DFT results

When CsCl-type iron monosilicide is calculated with LDA, the Fermi velocity averaged over the Fermi surface is 1.773 10⁵ m/s.

We ran mBEEF on Ba3La (Pmm2) (remark: doubtful) and found that its Fermi velocity averaged over the Fermi surface is 2.016 10⁵ m/s.

When In2Te (P-3m1) is calculated with LDA (remark: doubtful), the Fermi velocity averaged over the Fermi surface is 8.773 10⁵ m/s.

When AgCd2Pt (P4/mmm) is calculated with r2SCAN (remark: doubtful), the Fermi velocity averaged over the Fermi surface is 9.187 10⁵ m/s.

We ran PBEsol on NiPt3 (Pmmm) (on the lattice of NiCu3) (remark: doubtful) and found that its Fermi velocity averaged over the Fermi surface is 3.644 10⁵ m/s.

When AuGaMgY (F-43m) (+2% uniaxial strain along [110], other dimensions held) is calculated with r2SCAN+SOC, the Fermi velocity averaged over the Fermi surface is 8.566 10⁵ m/s, the energy relative to the unstrained structure is 3.034 meV per atom and the uniaxial stress (+ tensile, − compressive) is 2.335 GPa.

We ran r2SCAN on AgGeHf (P-6m2) (remark: doubtful) and found that its Fermi velocity averaged over the Fermi surface is 3.092 10⁵ m/s.

We ran LDA on CaGaLiNi (R3m) (remark: doubtful) and found that its Fermi velocity averaged over the Fermi surface is 4.398 10⁵ m/s.

We ran PBEsol on AgBaSrZn (R3m) (remark: doubtful) and found that its Fermi velocity averaged over the Fermi surface is 3.906 10⁵ m/s.

We ran HSE06 on ZnZr3 (Pmmm) (remark: doubtful) and found that its Fermi velocity averaged over the Fermi surface is 3.087 10⁵ m/s.

When GaPdZr (P-6m2) (on the lattice of NbPdGa) is calculated with PBEsol, the Fermi velocity averaged over the Fermi surface is 5.440 10⁵ m/s, the isotropically averaged Drude plasma energy is 5.273 eV, the bare in-plane plasma frequency ωp,ab is 3.562 eV, the bare c-axis plasma frequency ωp,c is 7.618 eV, the bulk resistivity × MFP, directional mean is 10.81 10⁻¹⁶ Ω m² and the basal-plane resistivity scaling figure of merit (ρ0λ) is 21.54 10⁻¹⁶ Ω m².

When CuNiY2 (P4/mmm) is calculated with rev-vdW-DF2 (remark: doubtful), the Fermi velocity averaged over the Fermi surface is 5.002 10⁵ m/s.

When NiF3 (nickel trifluoride) (Pm-3m) (on the lattice of TiF3) is calculated with r2SCAN, the Fermi velocity averaged over the Fermi surface is 1.359 10⁵ m/s and the electron spin polarization in an energy window around EF is -71.27 %.

We ran r2SCAN on AgAlTa2 (I4/mmm) (remark: doubtful) and found that its Fermi velocity averaged over the Fermi surface is 4.604 10⁵ m/s and its bare c-axis plasma frequency ωp,c is 3.709 eV.

When CaPd2Zr (P4/mmm) is calculated with optB88-vdW (remark: doubtful), the Fermi velocity averaged over the Fermi surface is 4.246 10⁵ m/s.

We ran r2SCAN on Al2In (R-3m) (remark: doubtful) and found that its Fermi velocity averaged over the Fermi surface is 11.10 10⁵ m/s.